Computed values

Formula	Space group	Method	Remark	Minimum optical phonon frequency ω_min at the Γ point (imaginary modes negative) [cm^-1]
MgSc5Ni4	P4/mmm	PBEsol	-	59.21
GaCoMo	F-43m, #216	PBEsol	-	225.4
Ti3KO6	P21/m, #11	SevenNet-0 (machine-learned potential)	-	73.07
YZrZn2	P4/mmm	MACE-MPA-0 (machine-learned potential)	-	95.03
MgCaS2	Cmcm, #63	PBEsol	-	83.49
Au3Sc4Ge	R-3m, #166	PET-MAD-S 1.6 (machine-learned potential)	-	39.08
CoPdAg2F6	P-1, #2	r2SCAN	-	39.49
La2OSe2	Cmc21, #36	SevenNet-l3i5 (machine-learned potential)	doubtful: it relaxed to a cell whose proportions differ from the given one's by over 8%	58.76
ScHfRhZn	P4mm	PBEsol	-	111.9
Al2GeTe	I-42d, #122	PET-OMat-S (machine-learned potential)	-	64.47
HgRbF2Br	P21/m, #11	PET-MAD-S 1.6 (machine-learned potential)	-	39.24
Bi2CaO4	R-3m, #166	rev-vdW-DF2	-	41.91